Calculated properties

1. amorphous Al2O3 bearing 7.2 fluorine atoms per square nanometer, surface Al atom (bonded to F and 3 O, and to Cl of the adsorbate; 1.6 Å below the adsorbate-free surface's top heavy atom) beside intact adsorbed AlMe2Cl, surface concentration Γ = 0.90 nm⁻²: PBEsol ΔSCF on r2SCAN+rVV10 geometries (remark: its lab check passed, but had no case like this; one small patch, and a learned potential made the glass; the surface is metastable, as it has a lower form; a bond of the surface opens) Al 2p3/2 core-level shift with respect to the substrate line 0.51 eV